First-principles data

When the (La$_{Hf}$ + H$_{i}$) complex in hafnium zirconate (space group Pc) (polar orthorhombic, layer-by-layer Hf/Zr ordering on (001), defect charge +1, total spin 1/2, defect point group ≈ C1) is calculated with PBEsol on HSE06 geometries (remark: a lower, rearranged state exists), the total net spin on hydrogen atoms is 0.00 electrons, the total net spin on hafnium atoms is -0.01 electrons, the total net spin on lanthanum atoms is 0.04 electrons, the total net spin on oxygen atoms is 0.98 electrons and the total net spin on zirconium atoms is 0.00 electrons.
We ran r2SCAN on HSE06 geometries on Ti$_{i}$ in germanium (at the measured lattice, charge +1, spin 3/2, about Td symmetry, nucleus: Ge with 4 Ge at 2.44 to 2.45 Å, 4.71 Å from the atom with the most spin, mean of 12 alike) (remark: the isotropic part lacks core polarization) and found that its isotropic ⁷³Ge hyperfine constant is -0.81 MHz and its uniaxial part (A∥ − A$_{iso}$)/2 of the Ge-73 hyperfine tensor is 0.04 MHz.
We ran r2SCAN with half a core hole on an O atom (neighbours Ga at 1.91 Å (which has 5 O), In at 2.12 Å (6 O), In at 2.13 Å (5 O); 2.78 Å from the defect) at an O vacancy (charge 0; the missing O was bonded to 1 In and 2 Ga; nearest metals In at 1.5 Å, Ga at 1.8 Å, Ga at 2.5 Å, Ga at 3.4 Å and Ga at 3.7 Å) in amorphous In-Ga mixed oxide with a molar In-to-Ga ratio of 1:5 (1 eV broadening, energies calibrated against the measured ZnO peak) (remark: not checked against measurements; a learned potential made the glass) and found that its peak absorption cross section at the oxygen K edge (1st peak out of 4) is 1.18 Mb, its O K-edge XANES peak height (absolute cross section, 2nd of 4 peaks) is 0.91 Mb, its O K-edge XAS peak height (absolute cross section, 3rd of 4 peaks) is 0.77 Mb and its maximum cross-section of the 4th of 4 peaks in the O K-edge absorption spectrum is 0.70 Mb.
We ran LC-ωPBE-D3(BJ)/SMD//B3LYP-D4 on hydrolysis of Si(OSiH$_{3}$)$_{3}$–OH (a cluster mimicking SiO$_{2}$) at the Si–O bond promoted by H$_{2}$SO$_{4}$(aq) (associative mechanism, 3 additional explicit waters, preformed etchant complex at 1 mol/L) (remark: this method missed its lab check; the change with temperature is unreliable) and found that its log10(k$_{Eyring}$/s⁻¹) per bond at 80 °C with 1 mol/L pre-associated etchant is 0.5 and its log10(k$_{Eyring}$/s⁻¹) per bond at 160 °C with 1 mol/L pre-associated etchant is 1.0.
When an ordered monolayer of the phosphonic acid C6H2F5O3P (R-PO(OH)2 → RPO3H* + H*, R = pentafluorophenyl, H* on a surface anion) on bare GaN(10-10) (3.04 molecules per nm², 1 per cell) is calculated with BEEF-vdW on rev-vdW-DF2 geometries (remark: not checked against measurements; protons moved, so the layer isn't quite the equation's product), the average reaction energy per adsorbate (uncoated surface and gas as reference, negative = favourable) is -5.27 eV.
We ran PBE0-D3(BJ) on r2SCAN+rVV10 geometries on the reaction Si-N + H2S → Si-SH + H-N of one molecule with one Si-N bond in Si$_{2}$N$_{2}$O in the amorphous state (for a single 1.72 Å bond selected for its low transition-state energy, attacked Si coordinated by 1 O and 3 N, leaving N by 3 Si at 87° and 122° to that bond) (remark: a learned potential made the glass; the attacked bond doesn't fully break) and found that its computed E$_{g}$(Γ) at the transition state is 4.84 eV and its computed Γ–Γ gap of the periodic cell in the product configuration is 4.99 eV.
We ran r2SCAN meta-GGA on a Ga atom (bonded to 5 O; 3.50 Å from the defect) at an O vacancy with one H 3.9 Å away (charge -1; as H on metal; the missing O was bonded to 2 Ga and 1 Zn; the metals nearest to the vacant site are Ga at 1.3 Å, Ga at 2.1 Å, In at 2.1 Å, Ga at 3.3 Å and Ga at 3.4 Å) in amorphous InGaZnO_x (In/Ga/Zn molar ratio 1/2/1) (remark: such values missed their lab check; a learned potential made the glass; metals trap two of the electrons, and in HSE06 such forms are almost never as stable as charge +1) and found that its ⁷¹Ga C_Q is 12.4 MHz and its electric-field-gradient (EFG) asymmetry η is 0.65.
When a Ga atom (bonded to 4 O at 1.86 to 1.91 Å) in amorphous Ga-Zn mixed oxide with a molar Ga-to-Zn ratio of 1:1 (sample 3, generated by quenching, no defect introduced) is calculated with r2SCAN meta-GGA (remark: such values missed their lab check; a learned potential made the glass; the sign means little, as η is near 1), the ⁷¹Ga C_Q is -20.2 MHz and the electric-field-gradient (EFG) asymmetry η is 0.97.
We ran LAK on r2SCAN geometries on an O atom (bonded to 4 In; 2.61 Å from the defect) at interstitial H (charge -1; as H on metal; nearest metals In at 1.8 Å, In at 2.2 Å, In at 2.8 Å, In at 3.0 Å and In at 3.3 Å) in amorphous In-Zn mixed oxide with a molar In-to-Zn ratio of 5:1 (remark: such values missed their lab check; a learned potential made the glass; the structure isn't a minimum in HSE06; usually not the lowest form at this charge) and found that its ¹⁷O quadrupole coupling C_Q (eQV_zz/h) is 2.95 MHz.
When an O atom (neighbours In at 2.15 Å (which has 5 O), In at 2.16 Å (6 O), In at 2.25 Å (4 O), In at 2.34 Å (5 O); 2.33 Å from the defect) at an O vacancy (charge 0; the missing O was bonded to 4 In; nearest metals In at 1.7 Å, In at 2.2 Å, In at 2.3 Å, In at 2.6 Å and In at 3.8 Å) in amorphous In2O3 (1 eV broadening, energy scale calibrated to ZnO's measured peak) is calculated with LAK with a full core hole on r2SCAN geometries (remark: not checked against measurements; a learned potential made the glass; it may ionize in a larger cell; includes a lasting rearrangement of the glass), the peak absorption cross section at the oxygen K edge (1st peak out of 2) is 1.08 Mb and the O K-edge XANES peak height (absolute cross section, 2nd of 2 peaks) is 0.60 Mb.
We ran PBEsol ΔSCF on r2SCAN+rVV10 geometries on a Cl atom (in Cl4H3N2Si2; bonded to Si; one of 4 alike) of the adsorbed product of the step N-Si(SiCl3)Cl2* + N2H4 → N-Si(SiCl3)Cl(NHNH2)* + HCl (earlier: Si2Cl6 binds at N-H and loses Cl as HCl; SiCl3 = trichlorosilyl) on β-Si$_{3}$N$_{4}$(0001) (6.0 NH$_{2}$/nm², 6.0 NH/nm²) (surface coverage 0.67 nm⁻²) (remark: not checked against measurements; the product may have lower forms) and found that its Cl 2p3/2 BE shift (reference: Cl attached to Si in Si$_{2}$Cl$_{6}$ vapor) is -1.84 eV.
We ran r2SCAN meta-GGA on interstitial H in a non-crystalline In-Ga-Sn mixed oxide (In:Ga:Sn = 4:1:1 by moles of metal) (model 6 (155 atoms/cell), Fermi level at E$_{C}$, reservoir ½H$_{2}$) (remark: a learned potential made the glass; not checked against measurements; the trap may ionise in a larger cell; includes a lasting rearrangement of the glass) and found that its defect formation energy at the lowest-energy site (q = -1, OH beside two trapped electrons) is 0.24 eV.
We ran optB88-vdW//rev-vdW-DF2 on NH$_{3}$* dissociation to NH$_{2}$* + H* on Cl/Ru(0001) with 6.9 Cl atoms/nm² (surface cell area 1.02 nm²) (remark: the same calculation in rev-vdW-DF2 missed its lab check on clean surfaces' barriers) and found that its E$_{a}$ from the adsorbed reactant is 1.84 eV, its E$_{TS}$ − E(separately adsorbed products) is 1.05 eV, its transition-state energy relative to the gas-phase reactant is 0.65 eV and its ΔE$_{a}$,app (covered − clean), with gas-phase reference states is 0.55 eV.
We ran B3LYP-D4/C-PCM on IM3 in the aqueous-phase attack of H$_{3}$PO$_{4}$ on the Si-O bond of SiF$_{3}$-OSiH$_{3}$ (SiO$_{2}$ cluster model) (4 further explicit waters, etchant at 1 mol/L, associative path; at this point: adduct) and found that its distance between the central Si and the leaving O is 1.844 angstrom.
We ran r2SCAN meta-GGA on an In atom (neighbours O at 2.06, 2.09, 2.09, 2.18, 2.40 and 2.53 Å; nearest metal Ga at 2.95 Å; 2.69 Å from the defect) at interstitial H (charge +1; as a hydroxyl; nearest metals Ga at 2.5 Å, In at 2.6 Å, Ga at 2.6 Å, In at 2.7 Å and In at 2.9 Å) in amorphous In-Ga mixed oxide with a molar In-to-Ga ratio of 1:2 (remark: such values missed their lab check, which had only other elements; a learned potential made the glass) and found that its quadrupole coupling constant C_Q of ¹¹⁵In is 425 MHz and its electric-field-gradient (EFG) asymmetry η is 0.27.
We ran r2SCAN on r2SCAN+rVV10 geometries on a Cl atom (bonded to Zr; one of 4 alike) of intact adsorbed ZrCl4 on amorphous SiO$_{2}$ with 4.1 F atoms/nm² (surface coverage 0.69 nm⁻²) (remark: one small patch, and a learned potential made the glass; the surface is metastable, as it has a lower form) and found that its ground-state partial charge on Cl from Bader analysis is -0.57 e, its Bader charge of Cl with the core hole (hole charge included) is 0.10 e, its core-hole-induced increase in the adsorbate's Bader electron count (overestimates CT) is 0.05 and its CLS_max − CLS_min for Cl 2p3/2 over like atoms (initial state) is 0.13 eV.
We ran PBE0-D3(BJ)/SMD//B3LYP-D4 on the aqueous cleavage of the Ta-O bond of TaO(OH)2-OTaO(OH)2 (a cluster model of Ta2O5) by water (4 further explicit waters, in pure water, hydrolysis) (remark: this method missed its lab check; the metal has fewer neighbors than in many solids, so may react far more easily than its film; the metal may hold too few waters; ωB97M-V's barriers on metals are below measured ones; forms with a further bridge, which can be much lower, were left out) and found that its largest free energy barrier at 25 °C measured from the reactants or any preceding minimum is 61.3 kJ/mol and its per-bond log10 TST rate (rate in s⁻¹) in water alone at T = 25 °C is 2.1.
We ran RPBE on an isolated Ge adatom on the clean, Ti-terminated TiN(111) surface (remark: the same calculation in r2SCAN+rVV10 missed its lab check on barriers; the program warned about an electronic state; the slab's magnetism may be an artefact) and found that its activation energy for adatom hopping along the easiest direction is 0.218 eV.
We ran r2SCAN meta-GGA on Cr on La's site in hexagonal La2O3 (space group P-3m1) (net spin 0 μB at charge +3 and 1 μB at charge +2) (remark: such values missed their lab check) and found that its Franck–Condon relaxation energy in charge state +3 after a vertical transition from charge state +2 is 0.94 eV, its S (q = +3, from the q = +2 geometry) is 30, its effective phonon energy ħΩ in charge state +3, along the +3/+2 configuration coordinate is 25 meV, its Franck–Condon relaxation energy in charge state +2 after a vertical transition from charge state +3 is 1.02 eV, its S (q = +2, from the q = +3 geometry) is 32 and its effective phonon energy ħΩ in charge state +2, along the +3/+2 configuration coordinate is 27 meV.
When an O vacancy with Mg in place of Hf beside it near the interface of amorphous HfO2 on amorphous SiO2 (a-HfO$_{2}$ side of interface 1, d = 1.2 Å) is calculated with HISS (remark: one site in one model; the glass itself may hold the carrier; a nearby site is lower; a lower state of another sort isn't counted; the same calculation in HSE06 missed its lab check), the E(+1/0) − E$_{V}$, with E$_{V}$ of amorphous HfO$_{2}$ is 0.49 eV and the E(0/-2) − E$_{V}$, with E$_{V}$ of amorphous HfO$_{2}$ is 5.55 eV.
We ran BEEF-vdW on rev-vdW-DF2 geometries on an ordered monolayer of the amine C6H7N (R-NH2 → RNH2*, R = phenyl) on rutile GeO$_{2}$, clean (110) surface (2.8 molecules per square nanometre, with 1 in the computational cell) (remark: this kind of calculation missed its lab check; sensitive to the slab's thickness; such changes were mostly too negative) and found that its vacuum level shift ΔE$_{vac}$ on coating, excluding band bending is -2.32 eV.
When the reaction I* + H* → HI(g) (recombinative desorption) at the two atoms of one dimer (Si-I and Ge-H) on otherwise H-passivated Si(001)-2×1 surface (2.36 nm² surface cell) is calculated with RPBE//r2SCAN+rVV10 (remark: not checked against measurements), the net reaction energy to the desorbed, separated products is 2.08 eV, the ΔE$_{r}$ to the adsorbed product state, prior to desorption is 2.02 eV and the energy needed to release the adsorbed product into the gas phase is 0.05 eV.
When a Ru atom (bonded to 10 C) of intact adsorbed RuCp2 on bare, unpassivated (001) surface of the monoclinic polymorph of HfO$_{2}$ (surface coverage 0.95 nm⁻²) is calculated with HSE06 ΔSCF on r2SCAN+rVV10 geometries (remark: its lab check passed, but had no case like this; the surface is metastable, as it has a lower form; its calibration, in a metal, may not carry over; a bond of the surface opens; less sure for a transition metal in a compound), the Ru 3d5/2 core ionization energy (relative to the vacuum level of the surface with no adsorbate, calibrated using one experimental peak) is 286.35 eV.
We ran PBEsol ΔSCF on r2SCAN+rVV10 geometries on a C atom (bonded to 2 O and C) of intact adsorbed acetic acid on clean In$_{0.5}$Ga$_{0.5}$As(110) slab (surface coverage 0.69 nm⁻²) (remark: not checked against measurements; the alloy is an ordered stand-in; less sure, as electrons probably drifted into a level that the hole pulls down) and found that its C 1s core-level shift with respect to C bound to 2 O and another C in gaseous AcOH is -1.94 eV.